First-principles data

According to optB86b-vdW, FeSi-type cobalt monogermanide (001) (d_slab = 7.0 Å) has an E_vac − E_F of 4.68 eV.

At the RPBE level, a two-dimensional (2D) nanosheet of Sc3Sb3Se2STe6 (remark: doubtful: it includes the strain energy of another functional's geometry) shows an alloy formation energy referenced to the corresponding ScSbSeTe2 and ScSbSTe2 sheets of -0.019 meV/atom.

At the rSCAN level, the neutral iron vacancy (next to 4 Fe and 4 Ni) in Fe3Ni [Fm-3m, #225] (32-atom host supercell) shows an electronic DOS in a window of about ±0.4 eV centered on the Fermi energy of 0.631 states/eV per atom, a spin polarization P close to the Fermi level of -58.12 %, a net magnetic moment of the simulation cell (spin only) of 70.43 Bohr magnetons and a maximum local spin moment of 2.955 Bohr magnetons.

At the HSE06@PBE level, a two-dimensional (2D) nanosheet of HfZrS4 [P2/m, #10] (1-layer) shows a calculated direct band gap of 2.099 eV.

At the PBE level, the neutral cadmium vacancy (next to 2 Se and 2 Te) in Cd8SSeTe6 [Pmm2, #25] (32-atom supercell, referenced to the pure elements) (remark: doubtful) shows an E_form of 2.67 eV.

At the r2SCAN level, ScAlN2 [P4/mmm, #123] shows a calculated energy band gap of 1.16 eV.

In the lab, CdS (wurtzite, zincblende) shows a density of 4.82 g/cm³ (300 K). At the PBE level, cadmium monosulfide [P6_3mc, #186] shows an a of 4.186 Å, a unit cell dimension c of 13.65 Å, a density of 4.634 g/cm³, a mean NN distance of 2.561 Å and a shortest nearest-neighbor distance of 2.560 Å.

According to HSE06@PBE, ZnSiO3 [C2/m] has a calculated energy band gap of 4.55 eV.